DFT results

When tetragonal lutetium(III) phosphate(001) (space group I4_1/a, no. 88) (film 5.5 angstroms in thickness) is calculated with r²SCAN+rVV10, the ionization energy is 7.59 eV.